r2SCAN+rVV10 run on HfRhCu2 [F-43m] finished: magnetic moment per atom = 0.00 μB/atom
r²SCAN run on K2HoMoO4(PO4) [Ibca] (remark: 4f moments left out) finished: magnetic moment per atom = 0.00 μB/atom
r²SCAN run on LuNiGa4 [Cmcm] finished: magnetic moment per atom = 0.00 μB/atom
r²SCAN run on Cu2SiO4 [I41/amd] finished: magnetic moment per atom = 0.00 μB/atom